Task: estimate the r2SCAN+D3(BJ) result for AlNbO<sub>4</sub> (010) (Pbcn) (5.6 Å film).
Answer: E<sub>vac</sub> − E<sub>CBM</sub> 3.42 eV

Task: estimate the DFT (PBEsol) result for a neutral C-on-N antisite in HfMoCN (P3m1) (36-atom cell, from the pure elements).
Answer: energy of formation 2.09 eV

Task: estimate the DFT (PBEsol) result for CuZn (11-20) (R-3m) (7.9 Å film) (remark: doubtful).
Answer: average DOS within approximately ±0.2 eV of the Fermi level 0.294 states/eV per atom

Task: estimate the PBE+D3(BJ) result for Ta<sub>Mo</sub> (site 3 of 4) in ordered MoS<sub>1.25</sub>Se<sub>0.75</sub> (P3m1) (1 in 12).
Answer: theoretical max. energy gap near E<sub>F</sub> 0.304 eV and theoretical gap between the highest occupied and lowest unoccupied levels 0.000 eV

Task: estimate the PET-MAD-S 1.6 (machine-learned potential) result for the (001) surface of CdSe2O5 (C2/c) (13.1 Å film).
Answer: surface energy γ 0.28 J/m2

Q: What does r2SCANh give for a neutral In vacancy (next to 1 As and 3 P) in In2PAs (R3m) (28-atom cell)?
A: The theoretical max. energy gap near E<sub>F</sub> is 0.385 eV, the theoretical gap between the highest occupied and lowest unoccupied levels is 0.234 eV and the largest single-site spin moment (m<sub>max</sub>) is 0.193 Bohr magnetons.

Task: estimate the DFT (PBEsol) result for S<sub>Cl</sub> (site 3 of 3) in ordered CuCl<sub>0.75</sub>Br<sub>0.25</sub> (P3m1) (1 in 12).
Answer: substitution energy 0.15 eV

Task: estimate the vdW-DF2 result for LaNiBN (001) (P4/nmm) (14.7 Å film) (remark: doubtful: it includes the strain energy of another functional's geometry).
Answer: surface energy γ 0.83 J/m2

Task: estimate the DFT (PBEsol) result for NaLiH<sub>4</sub>N<sub>2</sub> (Fdd2).
Answer: ε<sub>∞</sub> (isotropic average) 2.803 and static refractive index n(0) averaged over directions 1.674

Task: estimate the vdW-DF-cx result for Li<sub>Mg</sub> (3-fold site) in Mg<sub>2</sub>AsI (P3m1) (under -0.75% of biaxial strain in the (0001) plane (on the ordered crystal's own axes), 1 in 18) (remark: doubtful: it includes the strain energy of another functional's geometry).
Answer: substitution energy 0.92 eV

Task: estimate the DFT-LDA result for a 2D sheet of ordered TiS<sub>0.5</sub>Te<sub>1.5</sub>.
Answer: vacuum work function 5.03 eV

As measured, NbC (Fm-3m) has a work function of 3.8 eV.
Q: What does DFT (PBE) give for B1 NbC (001) (11.2 Å film)?
A: The vacuum work function is 3.68 eV.

Q: What does DFT (r2SCAN) give for Al<sub>Mg</sub> in MgZn<sub>2</sub>O<sub>3</sub> (I-4m2) (under -2.4% of biaxial strain in the (001) plane, 1 in 5)?
A: The substitution energy is -0.23 eV.

Q: What does DFT (PBEsol) give for neutral V<sub>Sb</sub> (site 3 of 4) in Ga<sub>3</sub>Al<sub>2</sub>AsSb<sub>4</sub> (Cm) (30-atom cell) (remark: doubtful)?
A: The average DOS within approximately ±0.4 eV of the Fermi level is 0.160 states/eV per atom.

Task: estimate the DFT (PBE) result for Co<sub>2</sub>NiSi<sub>6</sub> (I4/mmm).
Answer: unit-cell parameter a 3.799 angstrom, unit-cell parameter c 16.12 angstrom, crystallographic density D<sub>x</sub> 4.926 g/cm^3, mean nearest-neighbour distance 2.313 angstrom and minimum interatomic distance 2.301 angstrom

Q: What does DFT (PBEsol) give for MgZn<sub>5</sub>S<sub>4</sub>Te<sub>2</sub> (P3m1)?
A: The ΔH<sub>f</sub> is -0.66 eV atom⁻¹.